DFT results

We ran HSE06 ΔSCF on r2SCAN geometries on an O atom (of a hydroxyl; neighbours Ga at 1.84 Å (which has 4 O), Ga at 1.99 Å (3 O); H at 1.017 Å; 1.02 Å from the defect) at interstitial H (charge -1; as a hydroxyl; nearest metals Ga at 2.4 Å, Ga at 2.4 Å, Zn at 2.5 Å, In at 3.1 Å and In at 3.2 Å) in a-InGaZnO4 (cooling rate 3 K/ps) (remark: a learned potential made the glass; metals trap two of the electrons, and in HSE06 such forms are almost never as stable as charge +1; includes a lasting rearrangement of the glass; without the cell's charged background, about 0.2 eV higher per unit of positive charge) and found that its ΔBE(O 1s) relative to the O mean in the defect-free film is 0.96 eV.